DFT results

r2SCAN run on Si segregated at the Σ9 (114)[1-10] symmetric tilt grain boundary in fcc Rh, Rh substitutional site, 0.7 Å off the boundary plane, 1 solute/1.23 nm² (remark: this method missed its lab check) finished: segregation energy relative to a substitutional site in bulk Rh (negative = favorable segregation) = -0.41 eV
RPBE run on Mo at the coincidence interface of Rh(111) with Ti-terminated TiN(111), one solute atom per 1.00 nm², matched at 16:13 surface cells, rotated by 13.9°, TiN strained by -0.4% and -0.4% (remark: not checked against measurements; an idealized interface, with no sites tried inside the TiN) finished: minimum segregation energy over all sites, relative to a substitutional site in bulk Rh (negative if bound) = 0.19 eV
r2SCAN run on Cl at the Rh/β-Si₃N₄ coincidence phase boundary, (111) plane of Rh against (0001) plane of β-Si₃N₄, solute replacing the most compressed Rh atom, one per 1.56 nm², 25:3 surface-cell coincidence, 30° rotation, strain on Si₃N₄ 2% and 2% (remark: not checked against measurements; an idealized interface, with no sites tried inside the Si3N4) finished: segregation energy relative to a substitutional site in bulk Rh (negative = favorable segregation) = -0.96 eV
r2SCAN run on Ni at the Rh(111)/α-Al₂O₃(0001) coincidence interface with Al-terminated α-Al₂O₃, one impurity atom per 0.75 nm², near-coincidence match of 3:1 surface cells, in-plane rotation 30°, misfit accommodated by straining Al₂O₃ -2.2% and -2.2% (remark: not checked against measurements; an idealized interface, with no sites tried inside the Al2O3; the cell's two interfaces act on each other across the thin layer; the host has moments that may be an artifact) finished: minimum segregation energy over all sites, relative to a substitutional site in bulk Rh (negative if bound) = -0.26 eV
r2SCAN run on Ni at the coincidence interface of Rh(111) with O-terminated α-quartz SiO2(0001), most stable interstitial site, one solute atom per 0.81 nm², matched at 13:4 surface cells, rotated by 13.9°, SiO2 strained by -1.5% and -1.5% (remark: not checked against measurements; an idealized interface, with no sites tried inside the SiO2) finished: segregation energy relative to a substitutional site in bulk Rh (negative = favorable segregation) = -0.27 eV
r2SCAN run on Ti at the Rh/TaN coincidence phase boundary, (111) plane of Rh against the Ta-terminated (0001) plane of WC-type TaN, most open Rh site, solute density 1/1.00 nm⁻², coincidence cell 16:13, twist 13.9°, ε(TaN) = 1.5%, 1.5% (remark: not checked against measurements; an idealized interface, with no sites tried inside the TaN) finished: segregation energy relative to a substitutional site in bulk Rh (negative = favorable segregation) = 1.20 eV
PBEsol run on Cu at the coincidence interface of Rh(111) with bcc Ta(110), one solute atom per 0.75 nm², matched at 6:5 surface cells, rotated by 19.5°, Ta strained by -0.4% and -2.4% (remark: not checked against measurements; an idealized interface, with no sites tried inside the Ta) finished: minimum segregation energy over all sites, relative to a substitutional site in bulk Rh (negative if bound) = -0.17 eV